crystal & symmetry & method & energy of mixing from Rb2PdSSe and K2PdSSe in the Cm structure [meV/atom] \\
\hline
Rb$_3$K$_5$Pd$_4$S$_4$Se$_4$ & No. 1 & r2SCAN & 4.491 \\